Computed values

* ordered GeS₁.₅Te₀.₅, sheet, biaxial in-plane strain ε = +0.8%: LDA work function φ 5.5 eV
* GeGa₂Se₄, sheet: r²SCAN (remark: doubtful) work function φ 5.3 eV
* TiSn₃Se₈, sheet, fixed ZrSn₃Se₈ cell: v2-sregTM work function φ 5.9 eV
* ordered Hf₀.₅Zr₀.₅STe, sheet, ΔL/L0 = +1.5% along the in-plane direction orthogonal to a shortest lattice vector, other dimensions clamped: r²SCAN (remark: doubtful) work function φ 5.0 eV
* SnGeBi4Se8, sheet: rev-vdW-DF2 (remark: doubtful) work function φ 5.8 eV
* WReSeS3, sheet: r²SCAN (remark: doubtful) work function φ 4.2 eV
* WReO6, sheet: r²SCAN (remark: doubtful) work function φ 6.9 eV
* TaTiS₂Se₂, sheet: MVS (remark: doubtful) work function φ 6.0 eV